F-covered monoclinic ZrO2(-111), 18.0 F atoms/nm², ligand transfer F* + HI → I* + HF, which hands I to a top Zr atom (originally bonded to 5 F and 3 O), 1.33 nm² surface cell
functional: r²SCAN+rVV10
remark: the starting site has a lower form; the surface is metastable, as it has a lower form
r(I-Zr) at the TS, bond formed: 3.17 Å
r(H-F) at the TS, bond formed: 0.94 Å
H-I separation at the saddle point (bond broken in the reaction): 2.83 Å
F-Zr separation at the saddle point (bond broken in the reaction): 2.32 Å
lower limit of the imaginary vibrational frequency at the transition state: 300 1/cm